Simulation summary

- TlHfSe2 (P-3m1): a learned potential, harmonic, on a structure that the potential relaxed and DFT didn't MLIP-predicted lowest ω_opt(Γ) (< 0 if imaginary) 28 cm⁻¹, highest Γ-point phonon frequency without LO-TO splitting (machine-learning potential) 226 cm⁻¹, phonon ω_min over cell-doubling q (ML potential, < 0 if imaginary) 18 cm⁻¹, MLIP minimum phonon frequency ω_min (negative if imaginary, otherwise 0) 0 cm⁻¹, highest phonon wavenumber calculated with a machine-learning force field 228 cm⁻¹, first moment of the normalised phonon DOS from a machine-learned potential 115 cm⁻¹